Calculated properties

formula  symmetry  case  functional  remark  result
amorphous SiCN:H dielectric whose H atomic fraction is 39% (represented by Si₃₆N₂₂C₂₈H₅₄)  -  reaction Si-CH3 + CH3OH → Si-OCH3 + CH4 of one molecule with one Si-CH3 bond, for one representative 1.86 Å Si–C bond, attacked Si coordinated by 3 N and 1 C, leaving C by 3 H and 1 Si, at 109°, 112° and 113° to the breaking bond  r²SCAN on r²SCAN+rVV10 geometries  barely checked against measurements; the glass is a bond-switching model; probably about 0.2 eV too low, to judge by coupled cluster on molecules  E(TS) − E(free molecule) − E(empty glass) 2.09 eV; activation energy Ea from the lowest-energy pre-reaction state at the bond 2.39 eV
monoclinic ScAl₇N₈  #8  W substituting for Sc, atomically ordered alloy  DD-RSH-CAM  -  maximum stable charge state 3 e; lowest charge state that is stable -2 e
β-Si₃N₄(0001) surface with OH and NH densities of 6.0 and 6.0 nm⁻², respectively  -  reaction O-H* + Hf(MeCp)2Me(OMe) → O-Hf(MeCp)2Me* + MeOH (Hf(MeCp)2Me(OMe) = methoxo(methyl)bis(methylcyclopentadienyl)hafnium), 1.50 nm² periodic slab model  ωB97M-V//r²SCAN+rVV10  r2SCAN+rVV10 missed its lab check on barriers; the slab has a lower form  activation barrier relative to the adsorbed state 0.77 eV; ΔETS (vs. separated reactants) -0.43 eV
reaction Ru(chd)* → Ru(cyclo[CH2CHCHCHCHCH])* + H* on Al-terminated RuAl(100)  -  chd: 1,3-cyclohexadiene  harmonic transition-state theory on r²SCAN+rVV10//rev-vdW-DF2  the same calculation in rev-vdW-DF2 missed its lab check on barriers; the barrier may be too low, as DFT didn't follow the whole path  log10 of the forward rate constant in s⁻¹ at 200 °C 7.9; log10 of the forward rate constant in s⁻¹ at 300 °C 8.8; log10 of the forward rate constant in s⁻¹ at 400 °C 9.5; base-10 logarithm of the per-site reverse rate constant in s⁻¹ at 300 °C and unit coverages 11.3
MoFCl₄⁺ + Cl + 2e⁻ channel in electron ionization of gaseous MoFCl₅  -  -  B2GP-PLYP-D3(BJ)//ωB97X-D3(BJ)  not checked against measurements  thermodynamic threshold energy at 0 K 10.65 eV
interstitial C at the coincidence interface of tetragonal MoSi2(110) with N-terminated wurtzite AlN(000-1)  -  one solute per 0.71 nm² of interface, lattice-matched at 4:9 surface cells with a 0.1° twist, mismatch strain of -2.8% and -3.1% taken up by AlN  r²SCAN  this method missed its lab check; an idealized interface, with no sites tried inside the AlN; the fracture surfaces are metastable; the conductor would break within itself first  Rice-Wang ΔW_sep per solute, solute retained on the cleaved MoSi₂ surface (< 0 embrittling) -1.62 eV; ΔW_sep (solute on the MoSi₂ fracture surface) -0.37 J m-2
Ir(111), with a quarter layer of O in fcc hollows (2×2)  -  surface Ir atom (bonded to 9 Ir, and to O of the adsorbate; 1.2 Å below the adsorbate-free surface's top heavy atom; one of 2 alike) beside intact adsorbed SO2, coverage 0.98 per nm²  r²SCAN ΔSCF on r²SCAN+rVV10 geometries  a bond of the surface opens  Ir 4f7/2 binding energy (referenced to the Fermi level, calibrated to one measured line) 60.61 eV; XPS chemical shift of Ir 4f7/2 from the substrate component -0.19 eV; ΔBE_initial(Ir 4f7/2) vs. substrate peak -0.23 eV; Ir 4f7/2 final-state shift vs. the substrate line 0.04 eV
hexagonal SiC  #186  4H structure, compressive strain applied along [10-10], other strain components free to relax  r²SCAN  -  lateral strain normal to both the load axis and [-12-10] at 0.8% axial compression 0.1 %; lateral strain normal to both the load axis and [-12-10] at 2% axial compression 0.1 %; lateral strain normal to both the load axis and [-12-10] at 4% axial compression 0.2 %; lateral strain normal to both the load axis and [-12-10] at 6% axial compression 0.3 %; lateral strain normal to both the load axis and [-12-10] at 8% axial compression 0.4 %; lateral strain normal to both the load axis and [-12-10] at 10% axial compression 0.3 %
MoOBr₄(ads) → MoOBr₃(ads) + Br(ads) on the Mo(321) surface  -  -  optB88-vdW//rev-vdW-DF2  the same calculation in rev-vdW-DF2 missed its lab check  intrinsic activation energy of the surface step, from the adsorbed reactant 0.01 eV; transition-state level on the energy profile, with the gas-phase reactant as zero -6.50 eV
gas-phase dissociative ionization e⁻ + InMe(vinyl) → In(vinyl) + CH3⁺ + 2 e⁻  -  -  B2GP-PLYP-D3(BJ)//ωB97X-D3(BJ)  not checked against measurements  thermodynamic threshold energy at 0 K 10.74 eV
amorphous HfO2 with 6.7 F per nm²  -  reaction Hf(hfac)3* + F* → Hf vacancy + HfF(hfac)3(g) at a top Hf atom (originally bonded to 5 F and 1 O), 1.19 nm² cell  RPBE//r²SCAN+rVV10  not checked against measurements; a state may be metastable; crowded by its periodic images; one patch of a glass that a learned potential made; the surface is metastable, as it has a lower form  desorption energy of the volatile etch product -0.38 eV
Ti5Si3  P63/mcm  0.2 at.% excess Si  PBEsol + transition-state theory with r²SCAN vibrations  the same calculation in r2SCAN missed its lab check on diffusion in compounds; a lower path may exist  activation energy for net-transport (non-tracer) diffusion of Si along the c axis at 300 °C 2.50 eV; log₁₀(Dc / cm² s⁻¹) for net Si transport at 100 °C (non-tracer) -36.0; log₁₀(Dc / cm² s⁻¹) for net Si transport at 300 °C (non-tracer) -24.3; log₁₀(Dc / cm² s⁻¹) for net Si transport at 400 °C (non-tracer) -21.0
gas-phase dissociative electron attachment e⁻ + Ga(acac)3 → Ga(acac)2 + acac⁻  -  acac: acetylacetonato  ωB97M-V//ωB97X-D3(BJ)  not checked against measurements  thermodynamic threshold energy at 0 K 1.55 eV
orthorhombic HfNiP  #62  geometry optimized at the r²SCAN level, axis convention b < a < c  PBEsol + Boltzmann transport with a constant relaxation time  the same calculation in r2SCAN missed its lab check on Hall coefficients for a constant mean free path; a component's sign depends on the scattering that is assumed  ordinary RH (B ∥ a, B → 0, 295 K) 1.66 ×10⁻¹⁰ m³/C; ordinary RH (B ∥ b, B → 0, 295 K) -0.689 ×10⁻¹⁰ m³/C; ordinary weak-field Hall coefficient at 295 K with the field along the c axis (negative for electron-like carriers) 4.32 ×10⁻¹⁰ m³/C; direction-averaged ordinary low-field Hall coefficient RH at 295 K (negative for electrons) 1.76 ×10⁻¹⁰ m³/C
gas-phase ion-pair formation e⁻ + Zr(OtBu)4 → Zr(OtBu)3⁺ + OtBu⁻ + e⁻  -  -  PBE0-D3(BJ)//ωB97X-D3(BJ)  not checked against measurements  thermodynamic threshold energy at 0 K 8.72 eV
the gas-phase dissociative ionization e⁻ + Ge(SiMe3)Cl3 → Ge(SiMe3)Cl2 + Cl⁺ + 2 e⁻  -  -  ωB97M-V//ωB97X-D3(BJ)  not checked against measurements  thermodynamic threshold energy at 0 K 16.90 eV
wurtzite GaN  P63mc  Li on Ga's site next to a vacancy of N, net spin 1 μB at charge 0 and 0 μB at charge -1, in a metastable form at charge -1  HISS  one charge is never the lowest (negative U); such values missed their lab check  vertical emission energy for recombination of a conduction band electron with the defect in charge state 0 1.24 eV; E_abs for electron photoemission to the conduction band from q = -1 (vertical) 3.40 eV; Eem for hole capture at q = -1 (vertical, if radiative) 0.66 eV; vertical photoionization energy for hole emission from charge state 0 2.82 eV
non-crystalline In–Ga–Zn oxide with [In]:[Ga]:[Zn] = 4:2:3  -  In atom (neighbours O at 2.10, 2.16, 2.16, 2.27 and 2.36 Å; H at 1.84 Å; nearest metal Ga at 2.85 Å; 1.84 Å from the defect) at an O vacancy holding two H (charge 0; as two H on metals; the missing O was bonded to 3 In and 1 Zn; nearest metals Zn at 2.1 Å, In at 2.2 Å, In at 2.3 Å, In at 2.5 Å and Zn at 3.1 Å)  LAK ΔSCF on r²SCAN geometries  not checked against measurements; a learned potential made the glass  In 3d core-level binding energy shift relative to the In average in the defect-free film 0.14 eV
non-crystalline In–Ga–Zn oxide with [In]:[Ga]:[Zn] = 2:1:1  -  In atom (neighbours O at 2.05, 2.06, 2.07, 2.12 and 2.48 Å; nearest metal Ga at 3.09 Å; 2.77 Å from the defect) at interstitial H (charge 0; as H on metal; nearest metals Zn at 1.7 Å, In at 2.1 Å, Zn at 2.6 Å, In at 2.8 Å and In at 3.0 Å)  r²SCAN  a learned potential made the glass; the structure isn't a minimum in HSE06; this method's Ga and In couplings were 30 to 70% too small in two measured radicals; the isotropic part lacks core polarization; this form is never the stable one in HSE06  isotropic ¹¹⁵In HFCC -38.4 MHz; principal hyperfine parameter Aii of ¹¹⁵In (smallest in magnitude) -37.9 MHz; middle eigenvalue of the In-115 hyperfine matrix (ordered by magnitude) -38.1 MHz; principal ¹¹⁵In hyperfine coupling constant of greatest magnitude -39.2 MHz
ε1-Cu3Ge  Pmmn  r2SCAN structure, axes a < c < b  PBEsol + Boltzmann transport with a constant relaxation time  the same calculation in r2SCAN missed its lab check on Hall coefficients for a constant mean free path  ordinary RH (B ∥ a, B → 0, 295 K) 1.34 ×10⁻¹⁰ m³/C; ordinary RH (B ∥ b, B → 0, 295 K) 0.505 ×10⁻¹⁰ m³/C; ordinary weak-field Hall coefficient at 295 K with the field along the c axis (negative for electron-like carriers) 1.01 ×10⁻¹⁰ m³/C; direction-averaged ordinary low-field Hall coefficient RH at 295 K (negative for electrons) 0.949 ×10⁻¹⁰ m³/C
single Mo adatom on free-standing pristine monolayer 1H-WSe₂ under 2% biaxial tensile strain  -  as-landed position, N_sheet = 81 with PBC  HSE06+rVV10 on r²SCAN+rVV10 geometries  -  HOMO energy relative to the vacuum level on the atom's side -4.22 eV; bottom empty electronic level, measured from the vacuum level on the side where the atom sits -3.87 eV
Ti₃AlC(001)–amorphous HfO₂–Ti₃AlC(001) junction  -  O atom (bonded to 1 Al at 1.85 Å and 2 Hf at 2.03 to 2.73 Å; 2.0 Å into the amorphous HfO2 from the electrode's outer plane) in a stack  r²SCAN ΔSCF  atoms' shifts narrowly missed their lab check; one small model of the interface; the stack's own moments are left out; the shift's zero is unsure by a few tenths of an eV  core-level shift (CLS) of O 1s from its mean binding energy in amorphous HfO₂ between 3 and 5.5 Å from the metal -1.21 eV
dangling bond of Ge3≡Ge• type near the Ge(001)/GeO₂ interface (model 2)  -  0.2 Å into the Ge from interface 2, total charge 0, reaction: Ge• + H2 → Ge-H + H  r²SCAN  one path at one site in one model; the released atom ends up bonded, not free; not checked against measurements  Ea (forward) 1.42 eV; Ea,rev 1.27 eV; reaction energy ΔEr (EFS − EIS) 0.15 eV
gaseous RuBr2(CO)2⁺  -  doublet, cation of: dibromodicarbonylruthenium  PBE0-D3(BJ)//ωB97X-D3(BJ)  a ground state's spin is unsure  E_elec(S = 3/2) − E_elec(S = 1/2) 0.20 eV
aqueous conversion of [BiCl2(H2O)6]⁺ (square antiprismatic, singlet) to [BiCl2(H2O)4]⁺ (pentagonal pyramidal, singlet)  -  water gained or lost referenced to the liquid  ωB97M-V/SMD//B3LYP-D4 with 12 explicit outer waters and a learned potential's vibrations  not checked against measurements; unsure by about 10 kJ/mol  ΔG° at 25 °C 25.0 kJ/mol
free-standing (101)-cut membrane of rutile-structured TiO₂ (P42/mnm) comprising 6 cationic layers  -  2 by 1 cell, top and bottom faces each with 2 × (O removed, NH put in its place) per 50 Å² cell  PBEsol on r²SCAN+rVV10 geometries  not checked against measurements; these methods wrongly put other TiO2 phases below rutile  energy relative to the bulk rutile (P42/mnm) phase and free NH3 and H2O at 0 K 353.9 meV per cation
polar o-ZrO₂ with 3.12% of the cations replaced by Mg and 1.56% of the O sites left vacant as compensation  -  biaxially strained (+3%) (001) film, single Zr₃₁MgO₆₃ SQS, coherent polarization reversal by exchange of the polar and nonpolar spacer layers  r²SCAN+rVV10  -  saddle-point volume per cation site 35.45 Å3; calculated E_gap (at the transition state) 4.01 eV
θ-CuGa₂  #123  relaxed using the r2SCAN functional  r²SCAN + Boltzmann transport with a constant mean free path  this method missed its lab check; the bands' parts of the mean Hall coefficient nearly cancel, so unequal scattering could change even its sign  single-band carrier concentration at 295 K from the absolute value of the mean RH 53.2 ×10²² cm⁻³; ratio of Hall mobility to mean free path (in nm) at 295 K 0.117 cm²/(V s)
the gas-phase reaction CH3N(CH3)CH2CHNCH3 → CH3N(CH3)CH2CHN + CH3  -  -  CCSD(T)//PBE0-D3(BJ)  not checked against measurements  ΔH_rxn at 298 K 307.2 kJ/mol
(101) surface of α-cristobalite SiO₂ with 4.9 Q³ silanols/nm²  -  band of the wag of CH2 bonded to two C (one mode per cell) at the reacting site after the step O-H* + Si(nPr)Cl3 → O-Si(nPr)Cl2* + HCl, slab model with a cell area of 1.6 nm²  rev-vdW-DF2  such values missed their lab check in r2SCAN+rVV10; the product may have lower forms  harmonic vibrational frequency 1326 cm-1
gas-phase reaction HfF3 → HfF2 + F  -  -  ωB97M(2)//PBE0-D3(BJ)  not checked against measurements  bond-breaking enthalpy at 298 K 643.0 kJ/mol
the reaction CHNH* → HCN* + H* on Ru(0001)  -  -  optB88-vdW//rev-vdW-DF2  the same calculation in rev-vdW-DF2 missed its lab check  intrinsic activation energy of the surface step, from the adsorbed reactant 1.30 eV